Computed values

* Zr3TiN (C2/m, monoclinic): r2SCAN volume 18.3 Å³ per atom